DFT results

RPBE//rev-vdW-DF2 gives the reaction Rh(C2H4)2(Cp)* → Rh(C2H4)2* + (Cp)* on Rh(211) precovered with 7.9 O per nm² (1.78 nm² surface supercell) (remark: the layer rearranges into a higher form than its reference, and a lower one may exist; an adsorbate's ring lies on the surface, and has nearly left its metal; an adsorbed state may be short-lived; only an estimate, as no saddle converged; the reactant is unbound in this method, so this means little) a barrier height from the adsorbed reactant to the transition state of 0.28 eV.

optB88-vdW//rev-vdW-DF2 gives MoCl₄* dissociation to MoCl₃* + Cl* on the (110) face of Si-terminated Mo₃Si carrying 7.4 CH₃ per nm² (1.35 nm² surface supercell) (remark: the same calculation in rev-vdW-DF2 missed its lab check on clean surfaces' barriers; the layer has a lower arrangement that the search missed; the layer rearranges into a higher form than its reference, and a lower one may exist) a barrier height from the adsorbed reactant to the transition state of 1.46 eV and an ETS − E(gas-phase reactant) of 0.98 eV.